formula  symmetry  system  method  surface energy σ [J/m2]
Sr₂ZrSnO₆  P2₁/c  (0 1 0) slab, film thickness 8.7 Å  PBEsol  1.29